Computed values

formula  space group  case  method  remark  result
B2 RuAl  Pm-3m  Ag on Al's site  PBEsol  not checked against measurements  isotropic elastic dipole (positive for lattice expansion) 5.4 eV
Ge  -  substitutional aluminum impurity, lowest-energy configuration for each charge state  HSE06  -  one third of the trace of the isotropic elastic dipole tensor, Tr(P)/3, in the -1 charge state with the Fermi energy at the valence-band edge (positive if the defect expands the lattice) 1.2 eV
Al  -  substitutional zinc impurity  RPBE  the same calculation in PBEsol missed its lab check  isotropic elastic dipole (positive for lattice expansion) -0.4 eV
Si  -  interstitial osmium atom, lowest-energy configuration for each charge state  DD-r²SCAN  -  one third of the trace of the isotropic elastic dipole tensor, Tr(P)/3, in the +2 charge state with the Fermi energy at the valence-band edge (positive if the defect expands the lattice) 1.4 eV
W  Im-3m  Sn on W's site  r2SCAN  the same calculation in PBEsol missed its lab check  isotropic elastic dipole (positive for lattice expansion) 7.2 eV
B2 NiAl  Pm-3m  vacancy of Al  r2SCAN  not checked against measurements  isotropic elastic dipole (positive for lattice expansion) -6.2 eV
cubic BN  -  interstitial magnesium atom, ground-state configuration along the migration path  r2SCAN  not checked against measurements  one third of the trace of the isotropic elastic dipole tensor, Tr(P)/3, in the +2 charge state with the Fermi energy at the valence-band edge (positive if the defect expands the lattice) 34.3 eV
Mo  Im-3m  Li on Mo's site  r2SCAN  the same calculation in PBEsol missed its lab check  isotropic elastic dipole (positive for lattice expansion) -4.9 eV
MgO  -  magnesium-site technetium, lowest-energy configuration for each charge state  HSE06  the supercell may bias an open shell's anisotropy; not checked against measurements  one third of the trace of the isotropic elastic dipole tensor, Tr(P)/3, in the +2 charge state with the Fermi energy at the valence-band edge (positive if the defect expands the lattice) 5.3 eV
Ta  Im-3m  Rh on Ta's site  RPBE  the same calculation in PBEsol missed its lab check  isotropic elastic dipole (positive for lattice expansion) -6.2 eV
β-SiC  -  carbon-site sulfur, lowest-energy configuration for each charge state  r2SCAN  not checked against measurements  one third of the trace of the isotropic elastic dipole tensor, Tr(P)/3, in the +2 charge state with the Fermi energy at the valence-band edge (positive if the defect expands the lattice) 13.9 eV
fluorite-type CoSi2  -  cobalt-site beryllium  r2SCAN  not checked against measurements  isotropic elastic dipole (positive for lattice expansion) -0.6 eV
C  Fd-3m, No. 227  interstitial beryllium atom, ground-state configuration along the migration path  r2SCAN  this method missed its lab check  one third of the trace of the isotropic elastic dipole tensor, Tr(P)/3, in the +2 charge state with the Fermi energy at the valence-band edge (positive if the defect expands the lattice) 17.9 eV
NiSi2  Fm-3m  Au on Ni's site  RPBE  not checked against measurements  isotropic elastic dipole (positive for lattice expansion) 13.4 eV
zinc-blende Si0.5Ge0.5  -  silicon-site manganese, ordered alloy, lowest-energy configuration for each charge state  r2SCAN  not checked against measurements  one third of the trace of the isotropic elastic dipole tensor, Tr(P)/3, in the -2 charge state with the Fermi energy at the valence-band edge (positive if the defect expands the lattice) 3.6 eV
Nb  -  monovacancy, ground-state configuration along the migration path  PBEsol  this method missed its lab check  isotropic elastic dipole (positive for lattice expansion) -8.7 eV